With LAK on r²SCAN geometries, we obtain for an O atom (bonded to 1 In and 2 Ga; 2.92 Å from the defect) at an O vacancy holding one H (charge -1; as H on metal; the missing O was bonded to 1 In and 2 Ga; nearest metals In at 1.9 Å, Ga at 2.0 Å, Ga at 2.8 Å, Ga at 3.5 Å and Ga at 3.6 Å) in In-Ga-O in the amorphous phase (In:Ga at. ratio 1:5) (remark: such values missed their lab check; a learned potential made the glass; it may ionize in a larger cell; metals trap two of the electrons, and in HSE06 such forms are almost never as stable as charge +1) a ¹⁷O quadrupole coupling constant (C_Q) of 4.59 MHz.
Calculations on an O atom (bonded to 1 In and 2 Ga; 3.74 Å from the defect) (the lower in coupling of 2 such) at interstitial H (charge +1; as a hydroxyl; nearest metals Ga at 2.4 Å, In at 2.5 Å, In at 2.5 Å, Zn at 2.7 Å and Ga at 2.9 Å) in a-In–Ga–Zn–O with cation ratio In:Ga:Zn = 1:3:2 with LAK on r²SCAN geometries (remark: such values missed their lab check; a learned potential made the glass) yield a ¹⁷O quadrupole coupling constant (C_Q) of 3.93 MHz.
Calculations on an O atom (bonded to 2 Ga and 1 Zn; 3.07 Å from the defect) at an O vacancy (charge 0; the missing O was bonded to 1 In and 2 Ga; nearest metals Ga at 1.6 Å, In at 1.9 Å, Ga at 2.4 Å, Zn at 2.8 Å and In at 3.6 Å) in amorphous In-Ga-Zn oxide (In:Ga:Zn = 1:2:1) with HSE06 on r²SCAN geometries (remark: such values missed their lab check; a learned potential made the glass) yield a ¹⁷O quadrupole coupling constant (C_Q) of 4.55 MHz.
Calculations on an O atom (bonded to 2 In and 1 Ga; to 4 In without the defect; 2.20 Å from the defect) at interstitial H (charge -1; as a hydroxyl; nearest metals In at 2.5 Å, Ga at 2.7 Å, In at 2.8 Å, In at 2.8 Å and Ga at 2.9 Å) in amorphous In-Ga oxide (In:Ga = 2:1) with HSE06 on r²SCAN geometries (remark: such values missed their lab check; a learned potential made the glass; it may ionize in a larger cell; metals trap two of the electrons, and in HSE06 such forms are almost never as stable as charge +1; includes a lasting rearrangement of the glass) yield a ¹⁷O quadrupole coupling constant (C_Q) of 3.81 MHz.
Calculations on an O atom (bonded to 1 In, 1 Ga and 1 Zn; 2.97 Å from the defect) at an O vacancy holding one H (charge +1; as H on metal; the missing O was bonded to 1 In, 1 Ga and 1 Zn; nearest metals Ga at 1.7 Å, In at 2.3 Å, Zn at 2.4 Å, In at 3.3 Å and Zn at 3.3 Å) in a-In–Ga–Zn–O with cation ratio In:Ga:Zn = 2:1:2 with HSE06 on r²SCAN geometries (remark: such values missed their lab check; a learned potential made the glass) yield a ¹⁷O quadrupole coupling constant (C_Q) of 4.32 MHz.
With r²SCAN with semicore states, we obtain for an O atom (bonded to 2 In and 1 Ga at 1.83 to 2.10 Å) in In-Ga-O in the amorphous phase (In:Ga at. ratio 1:1) (quenched sample no. 6, free of defects) (remark: such values missed their lab check; a learned potential made the glass) a ¹⁷O quadrupole coupling constant (C_Q) of 4.20 MHz.
With r²SCAN, we obtain for an O atom (bonded to 1 In, 1 Ga and 1 Zn; 3.07 Å from the defect) at an O vacancy with one H 2.7 Å away (charge -1; as H on metal; the missing O was bonded to 1 In and 3 Zn; the metals nearest to the vacant site are In at 1.4 Å, Zn at 2.2 Å, Zn at 2.4 Å, Zn at 3.0 Å and In at 3.2 Å) in InGaZnO<sub>4</sub> with an amorphous structure (remark: such values missed their lab check; a learned potential made the glass; metals trap two of the electrons, and in HSE06 such forms are almost never as stable as charge +1; includes a lasting rearrangement of the glass) a ¹⁷O quadrupole coupling constant (C_Q) of 6.01 MHz and an electric-field-gradient (EFG) asymmetry η of 0.31.
With LAK on r²SCAN geometries, we obtain for an O atom (bonded to 4 In; to 3 In without the defect; 3.97 Å from the defect) at interstitial H (charge -1; as H on metal; nearest metals Ga at 1.5 Å, In at 2.3 Å, Ga at 3.4 Å, Ga at 3.7 Å and Zn at 3.8 Å) in amorphous In-Ga-Zn oxide (In:Ga:Zn = 3:2:1) (remark: such values missed their lab check; a learned potential made the glass; usually not the lowest form at this charge; includes a lasting rearrangement of the glass; the sign means little, as η is near 1) a ¹⁷O quadrupole coupling constant (C_Q) of -2.34 MHz.
Calculations on an O atom (bonded to 2 In and 1 Ga at 1.85 to 2.14 Å) in a-In–Ga–Zn–O with cation ratio In:Ga:Zn = 2:3:1 (quenched sample no. 7, free of defects) with LAK on r²SCAN geometries (remark: such values missed their lab check; a learned potential made the glass) yield a ¹⁷O quadrupole coupling constant (C_Q) of 4.04 MHz.
With HSE06 on r²SCAN geometries, we obtain for an O atom (bonded to 1 In and 3 Zn; 2.97 Å from the defect) at an O vacancy (charge 0; the missing O was bonded to 1 In and 3 Zn; nearest metals In at 1.7 Å, Zn at 1.8 Å, Zn at 2.1 Å, Zn at 2.5 Å and In at 3.3 Å) in In-Zn-O in the amorphous phase (In:Zn at. ratio 1:3) (remark: such values missed their lab check; a learned potential made the glass; it may ionize in a larger cell) a ¹⁷O quadrupole coupling constant (C_Q) of 4.63 MHz.
With LAK on r²SCAN geometries, we obtain for an O atom (bonded to 2 In and 1 Ga; 3.57 Å from the defect) at an O vacancy (charge +2; the missing O was bonded to 3 In and 1 Ga; nearest metals In at 1.9 Å, In at 2.2 Å, Ga at 2.4 Å, In at 2.6 Å and In at 3.3 Å) in In-Ga-O in the amorphous phase (In:Ga at. ratio 3:1) (remark: such values missed their lab check; a learned potential made the glass) a ¹⁷O quadrupole coupling constant (C_Q) of 3.68 MHz.
With HSE06 on r²SCAN geometries, we obtain for an O atom (bonded to 1 Ga and 3 Zn; 3.27 Å from the defect) at an O vacancy holding two H (charge +2; as one H on metal and a hydroxyl; the missing O was bonded to 2 Ga and 1 Zn; nearest metals Ga at 1.9 Å, Ga at 1.9 Å, Ga at 2.9 Å, Zn at 3.0 Å and Zn at 3.3 Å) in Ga-Zn-O in the amorphous phase (Ga:Zn at. ratio 1:2) (remark: such values missed their lab check; a learned potential made the glass) a ¹⁷O quadrupole coupling constant (C_Q) of 1.56 MHz.
Calculations on an O atom (bonded to 3 In and 1 Zn; 2.56 Å from the defect) at an O vacancy with one H 2.2 Å away (charge -1; as H on metal; the missing O was bonded to 4 In; the metals nearest to the vacant site are In at 1.8 Å, In at 2.0 Å, In at 2.4 Å, In at 2.6 Å and In at 3.7 Å) in amorphous In-Ga-Zn oxide (In:Ga:Zn = 3:1:1) with LAK on r²SCAN geometries (remark: such values missed their lab check; a learned potential made the glass; it may ionize in a larger cell; metals trap two of the electrons, and in HSE06 such forms are almost never as stable as charge +1) yield a ¹⁷O quadrupole coupling constant (C_Q) of 2.32 MHz.
With HSE06 on r²SCAN geometries, we obtain for an O atom (bonded to 1 Ga and 2 Zn; to 1 Ga and 3 Zn without the defect; 3.13 Å from the defect) at an O vacancy holding two H (charge 0; as two H on metals; the missing O was bonded to 2 Ga and 2 Zn; nearest metals Ga at 2.2 Å, Ga at 2.4 Å, Zn at 2.5 Å, Zn at 2.6 Å and Ga at 3.6 Å) in Ga-Zn-O in the amorphous phase (Ga:Zn at. ratio 2:1) (remark: such values missed their lab check; a learned potential made the glass) a ¹⁷O quadrupole coupling constant (C_Q) of 4.38 MHz.
Calculations on an O atom (bonded to 3 Ga at 1.84 to 2.00 Å) in Ga<sub>2</sub>O<sub>3</sub> with an amorphous structure (quenched sample no. 7, free of defects) with r²SCAN with semicore states (remark: such values missed their lab check; a learned potential made the glass) yield a ¹⁷O quadrupole coupling constant (C_Q) of 6.01 MHz.
With LAK on r²SCAN geometries, we obtain for an O atom (bonded to 2 In and 2 Zn at 1.94 to 2.24 Å) in a-In–Ga–Zn–O with cation ratio In:Ga:Zn = 2:1:3 (quenched sample no. 4, free of defects) (remark: such values missed their lab check; a learned potential made the glass) a ¹⁷O quadrupole coupling constant (C_Q) of 2.19 MHz.
With LAK on r²SCAN geometries, we obtain for an O atom (bonded to 1 In and 2 Ga at 1.84 to 2.28 Å) in a-In–Ga–Zn–O with cation ratio In:Ga:Zn = 1:4:1 (quenched sample no. 4, free of defects) (remark: such values missed their lab check; a learned potential made the glass) a ¹⁷O quadrupole coupling constant (C_Q) of 4.80 MHz.
Calculations on an O atom (bonded to 1 In and 2 Ga; 2.79 Å from the defect) at interstitial H (charge -1; as a hydroxyl; nearest metals Ga at 2.3 Å, Ga at 2.4 Å, Ga at 2.6 Å, Ga at 3.0 Å and In at 3.3 Å) in In-Ga-O in the amorphous phase (In:Ga at. ratio 1:2) with HSE06 on r²SCAN geometries (remark: such values missed their lab check; a learned potential made the glass; metals trap two of the electrons, and in HSE06 such forms are almost never as stable as charge +1) yield a ¹⁷O quadrupole coupling constant (C_Q) of 4.70 MHz.
With LAK on r²SCAN geometries, we obtain for an O atom (bonded to 1 Ga and 2 Zn; 3.11 Å from the defect) at interstitial H (charge -1; as a hydroxyl; nearest metals Ga at 2.3 Å, Ga at 2.4 Å, Ga at 2.6 Å, Ga at 2.7 Å and Zn at 3.1 Å) in Ga-Zn-O in the amorphous phase (Ga:Zn at. ratio 5:1) (remark: such values missed their lab check; a learned potential made the glass; metals trap two of the electrons) a ¹⁷O quadrupole coupling constant (C_Q) of 4.63 MHz.
Calculations on an O atom (bonded to 1 In, 2 Ga and 1 Zn; 3.22 Å from the defect) at interstitial H (charge +1; as a hydroxyl; nearest metals Zn at 2.4 Å, In at 2.6 Å, In at 2.7 Å, Zn at 2.9 Å and Zn at 3.0 Å) in a-In–Ga–Zn–O with cation ratio In:Ga:Zn = 1:1:2 with r²SCAN (remark: such values missed their lab check; a learned potential made the glass) yield a ¹⁷O quadrupole coupling constant (C_Q) of 2.97 MHz and an electric-field-gradient (EFG) asymmetry η of 0.60.
Calculations on an O atom (bonded to 2 Ga and 2 Zn; 3.15 Å from the defect) at interstitial H (charge -1; as H on metal; nearest metals Ga at 1.6 Å, Ga at 2.5 Å, Zn at 2.7 Å, Ga at 2.8 Å and Zn at 3.0 Å) in Ga-Zn-O in the amorphous phase (Ga:Zn at. ratio 1:1) with HSE06 on r²SCAN geometries (remark: such values missed their lab check; a learned potential made the glass; usually not the lowest form at this charge; includes a lasting rearrangement of the glass) yield a ¹⁷O quadrupole coupling constant (C_Q) of -2.93 MHz.
With LAK on r²SCAN geometries, we obtain for an O atom (bonded to 1 In and 3 Zn; 3.80 Å from the defect) at an O vacancy (charge 0; the missing O was bonded to 2 In and 2 Zn; nearest metals In at 1.7 Å, Zn at 1.9 Å, Zn at 2.1 Å, In at 2.9 Å and Zn at 3.2 Å) in In-Zn-O in the amorphous phase (In:Zn at. ratio 1:5) (remark: such values missed their lab check; a learned potential made the glass; it may ionize in a larger cell) a ¹⁷O quadrupole coupling constant (C_Q) of 2.48 MHz.
With r²SCAN, we obtain for an O atom (bonded to 2 In and 2 Zn; 3.45 Å from the defect) at an O vacancy (charge +2; the missing O was bonded to 1 In and 3 Zn; nearest metals Zn at 1.9 Å, Zn at 2.3 Å, Zn at 2.4 Å, In at 2.5 Å and In at 3.3 Å) in In-Zn-O in the amorphous phase (In:Zn at. ratio 2:1) (remark: such values missed their lab check; a learned potential made the glass) a ¹⁷O quadrupole coupling constant (C_Q) of 2.12 MHz and an electric-field-gradient (EFG) asymmetry η of 0.53.
Calculations on an O atom (bonded to 4 In; 2.84 Å from the defect) at an O vacancy holding two H (charge +2; as one H on metal and a hydroxyl; the missing O was bonded to 2 In and 1 Zn; nearest metals Zn at 1.8 Å, In at 2.2 Å, In at 2.5 Å, In at 3.4 Å and In at 3.4 Å) in In-Zn-O in the amorphous phase (In:Zn at. ratio 5:1) with r²SCAN (remark: such values missed their lab check; a learned potential made the glass) yield a ¹⁷O quadrupole coupling constant (C_Q) of 2.47 MHz and an electric-field-gradient (EFG) asymmetry η of 0.71.